DFT results

Q: What does ωB97X-D3(BJ) give for the transition state for the protolysis reaction In(CH3)3 + (CH3)2NNH2 → In(CH3N(CH3)NH)(CH3)2 + CH4 in the gas phase (singlet path)?
A: The r_In–C (breaking bond) is 2.46 Å, the MBO(In–C) for the breaking bond is 0.49, the r_H–N (breaking bond) is 1.33 Å, the MBO(H–N) for the breaking bond is 0.39, the forming In–N bond length is 2.21 Å and the forming-bond In-N Mayer BO is 0.47.